Simulation summary

Calculations on Hg2Ge2SeS (space group P21/m) (2 + 2 superlattice) with PBEsol yield a formation energy of -0.14 eV per atom.

With PET-OMat-S (machine-learned potential), we obtain for Ni2Pd2Si (space group No. 65) (periodic 1/1 multilayer) a formation energy of -0.28 eV per atom.

Calculations on Ni4BC (space group No. 164) (periodic 2/2 multilayer) with SevenNet-0 (machine-learned potential) yield a formation energy of 0.16 eV per atom.

With r2SCAN, we obtain for HfZrCu2Ga2 (space group No. 187) (periodic 2/2 multilayer) a formation energy of -0.46 eV per atom.

With LDA, we obtain for Be8CoIrAl2 (space group No. 115) (periodic 1/1 multilayer) (remark: doubtful: it includes the strain energy of another functional's geometry) a formation energy of -0.47 eV per atom.

Calculations on MnAsTe2 (space group No. 166) (periodic 4/4 multilayer) with PET-OMat-S (machine-learned potential) yield a formation energy of 0.02 eV per atom.

Calculations on TiTcPdAl (space group F-43m) with mBEEF (remark: doubtful: it includes the strain energy of another functional's geometry) yield a formation energy of -0.82 eV per atom.

Calculations on LiCu2Pd2In (space group P-4m2) (2 + 2 superlattice) with r2SCAN yield a formation energy of -0.23 eV per atom.

When HfB2 (P6/mmm) is measured, the formation enthalpy is -335.98 kJ/mol (AlB2 type, 298 K). Calculations on AlB2-type HfB2 with optB88-vdW yield a formation energy of -1.01 eV per atom.

Calculations on ordered Zr0.5Ti0.5Se2 (space group No. 10) with r2SCAN+D3(BJ) yield a formation energy of -1.42 eV per atom.

With HSE06, we obtain for L12 TiPt3 a formation energy of -1.01 eV per atom.

Calculations on RbKCu2C4 (space group P-4m2) (1 + 1 superlattice) with PET-OMat-S (machine-learned potential) yield a formation energy of 0.21 eV per atom.